Computed values

Calculations on tetragonal RuCuAl4 (space group I422) with PBEsol yield a lowest optical phonon at the zone centre (negative if imaginary) of 148.1 cm⁻¹. With r2SCAN, we obtain for a neutral C interstitial in ThAl3 (space group P63/mmc) (24-atom cell, Th-rich) a defect formation energy of 0.82 eV. With optB86b-vdW, we obtain for a D019 Zr3Al(0001) slab (5.0 Å film) a density of states within about 0.2 eV of the Fermi level of 1.995 states/eV per atom. With PBEsol, we obtain for the (001) surface of orthorhombic NiGe (space group Pnma) (5.7 Å film) a mean distance to the nearest neighbour of 2.316 Å, a distance between the film's outermost nuclei of 4.445 Å and a shortest distance between two atoms of 2.303 Å. With PBE, we obtain for the (100) surface of bridgmanite (MgSiO3) (space group Pnma) (4.9 Å film) an electron affinity of 2.66 eV. With PBE, we obtain for the C_i⁰ defect in hexagonal HfWN2 (space group P-6m2) (36-atom cell) a largest shift of a host atom of 0.828 Å. Calculations on orthorhombic ordered Mg0.25Cd0.25Zn0.5O (space group Amm2) with PBEsol yield a bulk modulus of 114 GPa. Calculations on Ti6CN5 (space group P-1) with r²SCAN+SOC yield a density of states within about 0.4 eV of the Fermi level of 0.381 states/eV per atom.